Q: What does rev-vdW-DF2//r²SCAN+rVV10 give for HBr on hydroxyl-covered monoclinic ZrO2 (-111) with μ1-OH, bridging OH and H2O densities of 2.3, 2.3 and 2.3 nm⁻², respectively (molecular adsorption, coverage 0.75 nm⁻²) (remark: not checked against measurements; at best metastable, as a reacted form is lower in r2SCAN+rVV10)?
A: The energy of adsorption, negative when adsorption is favorable is -0.35 eV.

Task: estimate the PBEsol on HSE06 geometries result for the Na-Ag pair (NaZn–AgZn) in B4 zinc(II) oxide (charge 0, spin 1, about Cs symmetry, nucleus: O with 3 Zn at 1.99 to 2.02 Å and 1 Ag at 2.10 Å, 2.1 Å from the atom with the most spin, mean of 2 alike).
Answer: Fermi contact hyperfine coupling a_iso of ¹⁷O -12.8 MHz, axial component of the ¹⁷O hyperfine tensor, (A∥ − A_iso)/2 -15.5 MHz, quadrupolar coupling constant χ of oxygen-17 -2.77 MHz and ∫(ρ↑ − ρ↓) dV over the atom's Voronoi cell 0.229 electrons

Task: estimate the HSE06 on r²SCAN+rVV10 geometries result for planar-constrained hexagonal h-AlN with 16.7% of the cations replaced by Ga and 16.7% by Y (zero pressure, one Al32Ga8Y8N48 SQS) (remark: not checked against measurements).
Answer: E_VBM − E_VBM(wurtzite), aligned at the anions 0.91 eV and conduction-band offset relative to the wurtzite phase, aligned at the anions 0.03 eV

Task: estimate the optB88-vdW//rev-vdW-DF2 result for the reaction AlF2I* → AlF2* + I* on Al-terminated D023-ZrAl3(110) (remark: this method puts whole depositions too far uphill).
Answer: surface reaction energy ΔE, each adsorbate in its own cell 0.04 eV